Simulation summary

At the DFT (r2SCAN) level, NbV (Pm-3m, #221) shows a net spin moment of 0.00 Bohr magnetons per atom. According to r2SCAN+U, Fe₂PaTiO₆ (P1, #1) has a Vzz at the Ti nucleus of 4.76 ×10²¹ V/m², an asymmetry parameter η of the Ti EFG tensor of 0.07, an absolute value of eQV_zz/h at the titanium nucleus of 28.4 MHz and a highest-frequency Ti NQR line of 6.09 MHz. According to DFT (r2SCAN), Y₄ZnSe₂S (P2/m, #10) has an E_f of -1.68 eV atom⁻¹. According to r2SCAN+rVV10, ordered HgTe₀.₂Se₀.₈ (P3m1, #156) has an average QTAIM atomic volume of Hg of 27.8 Å3, an average QTAIM atomic volume of Te of 37.2 Å3 and an average QTAIM atomic volume of Se of 31.2 Å3. According to DFT (r2SCAN), MgAu₂Al (P4/mmm, #123) has a CIELAB lightness of 93, a CIE 1976 a* coordinate of -1, a b* of -1 and a chroma C* of 2. According to r2SCAN with spin–orbit coupling, Ra₂MnTaO₆ (I4/mmm, #139) has a Mn orbital moment for magnetization along the c axis of -0.032 μ_B and a Mn orbital moment for magnetization along [1 −1 0] of -0.005 μ_B. According to DFT (r2SCAN), ThPd₂Si₂ (I4/mmm, #139) has an unscreened Drude plasma energy of 4.94 eV, a lowest principal unscreened plasma frequency of 4.38 eV, a lowest plasmon energy of 15.35 eV, a fraction of incident sunlight absorbed by an opaque specimen of 46 %, a visible light transmittance of a 10 nm film of 27 % and a width of the energy range where the principal components of Re ε differ in sign of 0.00 eV. According to hybrid DFT (HSE06), BaCuBS₃ (C2/m, #12) has a calculated band gap of 2.09 eV. According to DFT (r2SCAN), CrNi₆Pt₂ (C2/m, #12) has a density of states at the Fermi level of 0.94 per eV per atom. At the r2SCAN+rVV10 level, Cs₂Hg₃Br₈ (C2/m, #12) shows a b-axis hole mass mh,b of 1.6 m_e, an effective mass of holes at 2° to the c-axis of 2.8 m_e and a hole eff. mass (2° from bc-plane normal) of 33 m_e. At the DFT (r2SCAN) level, Au₂CuAl (P4/mmm, #123) shows a 5d-projected local density of states at the Fermi level per eV per gold atom of 0.077, a 3d-projected local density of states at the Fermi level per eV per copper atom of 0.10 and a 3p-projected local density of states at the Fermi level per eV per aluminum atom of 0.37. According to DFT (r2SCAN), NiAuSb₄ (P2₁/c, #14) has a number of electrons in occupied 3d states per Ni atom of 8.9, a centroid of the occupied Ni 3d PDOS (EF = 0) of -2.47 eV, a number of electrons in occupied 5d states per Au atom of 9.5, a centroid of the occupied Au 5d PDOS (EF = 0) of -5.52 eV, a number of electrons in occupied 5s states per Sb atom of 1.8 and a centroid of the occupied Sb 5s PDOS (EF = 0) of -9.45 eV. According to DFT (r2SCAN), Sr₄Ca₄Mg (I4/mmm, #139) has an E_f of 0.03 eV atom⁻¹. At the DFT (r2SCAN) level, CaPd9In2 (P4/mmm) shows a number of electrons in occupied 4d states per Pd atom of 9.4, a centroid of the occupied Pd 4d PDOS (EF = 0) of -2.38 eV, a number of electrons in occupied 5s states per In atom of 1.1, a centroid of the occupied In 5s PDOS (EF = 0) of -5.86 eV, a number of electrons in occupied 5p states per In atom of 1.9 and a centroid of the occupied In 5p PDOS (EF = 0) of -3.65 eV. At the DFT (r2SCAN) level, KTlCO₃ (C2/c, #15) shows a calculated minimum direct band gap with spin-orbit coupling of 3.55 eV. At the DFT (r2SCAN) level, SrLa₂Ag₂ (Cmcm, #63) shows a density of states at the Fermi level of 0.96 per eV per atom. At the DFT (r2SCAN) level, Ti₄CrGa₃ (I4/mmm, #139) shows a 3d-projected local density of states at the Fermi level per eV per titanium atom of 1.02, a 3d-projected local density of states at the Fermi level per eV per chromium atom of 0.38, a 4s-projected local density of states at the Fermi level per eV per gallium atom of 0.005 and a 4p-projected local density of states at the Fermi level per eV per gallium atom of 0.082. At the DFT (r2SCAN) level, Zr₂Co (Cmcm, #63) shows an optical reflectivity R at 450 nm of 55 %, an optical reflectivity R at 550 nm of 57 %, an optical reflectivity R at 633 nm of 56 % and an optical reflectivity R at 650 nm of 57 %. At the DFT (r2SCAN) level, MgMnRu₂ (P4/mmm, #123) shows a highest spin moment in any atom-centred sphere of 3.15 μ_B. At the r2SCAN+U level, Cu₃NiO₆ (Cmmm, #65) shows an interband part of Im ε(ω) at a photon energy of 0.5 eV of 10, an interband part of Im ε(ω) at a photon energy of 0.75 eV of 8.7, an interband part of Im ε(ω) at a photon energy of 1 eV of 13, an interband part of Im ε(ω) at a photon energy of 1.25 eV of 18, an interband part of Im ε(ω) at a photon energy of 1.5 eV of 17 and an interband part of Im ε(ω) at a photon energy of 2 eV of 13. According to DFT (r2SCAN), tin-119 Mössbauer spectra of Hf₆SnC (R-3, #148) has a chemical isomer shift of tin relative to SnO₂ or CaSnO₃ of 1.48 mm/s, a quadrupole splitting ΔEQ of Sn of -0.45 mm/s, a Vzz at the Sn nucleus of 5.48 ×10²¹ V/m² and an asymmetry parameter η of the Sn EFG tensor of 0.00. At the DFT (r2SCAN) level, Sc4SiPSe2 (P2/m) shows a G of 59.5 GPa, a Young's modulus of elasticity of 146 GPa, a Poisson's coefficient ν of 0.22, a D_calc of 4.09 g/cm3, an inverse volume compressibility of 87.5 GPa and an A^U of 0.33. According to r2SCAN with spin–orbit coupling, Ba₃GeO₅ (I4/mcm, #140) has a SOC-corrected r2SCAN band gap of 3.63 eV. At the DFT (r2SCAN) level, Ti₃NiIr₂ZnAl₂ (Amm2, #38) shows an elastic tensor component C11 of 272 GPa, an elastic tensor component C12 of 121 GPa, an elastic tensor component C13 of 118 GPa, an elastic tensor component C22 of 290 GPa, an elastic tensor component C23 of 149 GPa and an elastic tensor component C33 of 296 GPa.